We ran r2SCAN with HSE06 band edges on the point defect Ni_{Al} in Ga3AlP4 [#215] (alloy with an ordered atomic arrangement) (remark: such peaks were too low in GaN; this method missed its lab check on levels) and found that its luminescence band maximum for radiative capture of an electron by the defect with charge 0 is 1.19 eV.